Computed values

[PBEsol] TaPt in Pmma: heat of formation = -0.65 eV/atom